Formula & Space group & System & Functional & Defect formation energy [eV] \\
\hline
BaPtAl$_6$ & P4/mmm, No. 123 & neutral missing Al atom (5-fold site), 32-atom cell, chemical potentials of the pure elements & r2SCAN & 1.37 \\
CaFe$_4$Al$_8$ & C2/m, No. 12 & neutral missing Al atom (14-fold site), 26-atom cell, chemical potentials of the pure elements & MACE-MPA-0 (machine-learned potential) & 1.99 \\
Sn3Ge3Si & P1 & neutral Ge-on-Sn antisite (site 1 of 6), 42-atom cell, from the pure elements & PBEsol & -0.04 \\
ordered SrRhGe$_{0.5}$Si$_{0.5}$ & P4mm, No. 99 & neutral Si self-interstitial, 24-atom cell, chemical potentials of the pure elements & PBEsol & 0.21 \\
Y$_3$CuAl$_3$ & P-1, No. 2 & neutral Cu-on-Al antisite defect (next to 3 Cu), 28-atom cell, chemical potentials of the pure elements & SevenNet-l3i5 (machine-learned potential) & 0.73 \\
ordered Ga$_{0.2}$Al$_{0.8}$N & Cm, No. 8 & neutral missing Ga atom, 50-atom cell, chemical potentials of the pure elements & HSE06 & 7.82 \\
CdHg$_2$S$_3$ & C2, No. 5 & neutral missing S atom (3-fold site), 24-atom cell, chemical potentials of the pure elements & rVV10 & 1.53 \\
perovskite LaZrNO$_2$ & - & neutral O self-interstitial, 40-atom cell, chemical potentials of the pure elements & HSE06 & -0.97 \\